{"formula": "Ni on Si's site near the interface of pseudomorphic Si0.75Ge0.25 on Si(001)", "case": "2.1 Å into the Si0.75Ge0.25 from interface 1, at a site bonded to 4 Si", "xc": "r2SCAN meta-GGA", "remark": "one site in one model", "transition level above valence band of Si0.75Ge0.25 (0/-1) [eV]": 0.27}
{"formula": "N on Si's site near the interface of SiO2 on Si0.75Ge0.25(001) strained to Si", "case": "2.4 Å into the Si0.75Ge0.25 from interface 1", "xc": "r2SCAN meta-GGA", "remark": "one site in one model; includes a wider rearrangement of the stack; the same calculation in HSE06 missed its lab check", "transition level above valence band of Si0.75Ge0.25 (0/-1) [eV]": 0.39}
{"formula": "Ge vacancy near the interface of HfO2/SiO2 on Si0.75Ge0.25(001) pseudomorphically strained to Si", "case": "1.7 Å into the Si0.75Ge0.25 from interface 4, the lower (001) face of Si0.75Ge0.25 against SiO2, at a site bonded to 4 Si", "xc": "r2SCAN meta-GGA", "remark": "one site in one model; one charge is only metastable; includes a wider rearrangement of the stack; the defect moves or rebonds away from this site; the same calculation in HSE06 missed its lab check", "transition level above valence band of Si0.75Ge0.25 (0/-1) [eV]": 0.95}